Formula  System  Theory  Remark  Result
amorphous SiO2 with 4.1 OH per nm²  band of the rock of CH3 bonded to C (mixed with the C-C stretch of CH3 bonded to C; one mode per cell) at the reacting site before the step (O)2Hf(NEtMe)2* + H2O → (O)2Hf(NEtMe)(OH)* + HNEtMe (earlier: Hf(NEtMe)4 binds at O-H and loses NEtMe as HNEtMe, then the grafted group loses NEtMe as HNEtMe to another O-H), 1.5 nm² cell  GGA-PBEsol  not checked against measurements; one small patch, and a learned potential made the glass; rough, from few k-points  in-plane infrared intensity Ix + Iy per cell 0.1 km/mol
CH3-terminated Si(111) (one CH3 per surface Si atom)  band of the antisymmetric C-H stretch of CH3 bonded to Si (18 modes per cell), cell area 1.2 nm²  rev-vdW-DF2  not checked against measurements  IR intensity per cell from the dynamic dipole normal to the surface 0.0 km/mol